DFT results

formula, theory, remark, result
"Mg/Ti(0001) (single adatom, B step, triangular microfacet)", transition-state theory on RPBE with PBEsol's prefactor, "the same calculation in r2SCAN+rVV10 missed its lab check on barriers; the prefactor is assumed, and may be tenfold off", rate per path of descending the step by exchange (25 °C) 110 s⁻¹; rate per path of descending the step by exchange (100 °C) 13000 s⁻¹; rate per path of descending the step by exchange (250 °C) 3.2e+06 s⁻¹; rate per path of descending the step by exchange (400 °C) 6.8e+07 s⁻¹
a single Nb adatom at an A step (with a square microfacet) of Pd(111), transition-state theory on PBEsol, "the same calculation in r2SCAN+rVV10 missed its lab check on barriers; the adatom is metastable, as it's lower once it enters or rearranges the surface; the prefactor is assumed, and may be tenfold off", rate per path of descending the step by exchange (25 °C) 1.5e+08 s⁻¹; rate per path of descending the step by exchange (100 °C) 1.2e+09 s⁻¹; rate per path of descending the step by exchange (250 °C) 1.2e+10 s⁻¹; rate per path of descending the step by exchange (400 °C) 4.4e+10 s⁻¹
a single Bi adatom at a close-packed step of fcc Co(100), transition-state theory on RPBE, "the same calculation in r2SCAN+rVV10 missed its lab check on barriers; the prefactor is assumed, and may be tenfold off", rate per path of descending the step by exchange (25 °C) 0.00041 s⁻¹; rate per path of descending the step by exchange (100 °C) 0.55 s⁻¹; rate per path of descending the step by exchange (250 °C) 2000 s⁻¹; rate per path of descending the step by exchange (400 °C) 190000 s⁻¹
isolated Bi adatom at the A step of stepped Pt(111) (square microfacet), transition-state theory on RPBE with PBEsol's prefactor, "the same calculation in r2SCAN+rVV10 missed its lab check on barriers; the prefactor is assumed, and may be tenfold off", rate per path of descending the step by exchange (25 °C) 1700 s⁻¹; rate per path of descending the step by exchange (100 °C) 110000 s⁻¹; rate per path of descending the step by exchange (250 °C) 1.2e+07 s⁻¹; rate per path of descending the step by exchange (400 °C) 1.7e+08 s⁻¹
single Ti adatom at a close-packed step on vicinal Ni(100), transition-state theory on RPBE, "the same calculation in r2SCAN+rVV10 missed its lab check on barriers; the prefactor is assumed, and may be tenfold off", rate per path of descending the step by exchange (25 °C) 56000 s⁻¹; rate per path of descending the step by exchange (100 °C) 2e+06 s⁻¹; rate per path of descending the step by exchange (250 °C) 1.2e+08 s⁻¹; rate per path of descending the step by exchange (400 °C) 1.1e+09 s⁻¹
isolated Fe adatom at the A step of stepped Ag(111) (square microfacet), transition-state theory on RPBE with r2SCAN+rVV10's prefactor, "the same calculation in r2SCAN+rVV10 missed its lab check on barriers; the prefactor is assumed, and may be tenfold off; only a scale, as the barrier is under 3 kT", rate per path of descending the step by exchange (400 °C) 1.3e+11 s⁻¹
"homoepitaxial Ru adatom at the A step of Ru(0001) (square microfacet, Zn in every third edge site)", transition-state theory on PBEsol, "the same calculation in r2SCAN+rVV10 missed its lab check on barriers; the adatom is metastable, as it's lower once it enters or rearranges the surface; the added element's arrangement is assumed; the prefactor is assumed, and may be tenfold off", rate per path of descending the step by exchange (25 °C) 3200 s⁻¹; rate per path of descending the step by exchange (100 °C) 210000 s⁻¹; rate per path of descending the step by exchange (250 °C) 2.4e+07 s⁻¹; rate per path of descending the step by exchange (400 °C) 3.4e+08 s⁻¹